Compound & Space group & Theory & Density [g/cm³] & Energy above competing phases [meV/atom] & Cohesive energy [eV/atom] \\
\hline
Li2ZrF6 & P-31m & r2SCAN & 3.69 & -10 & 5.26 \\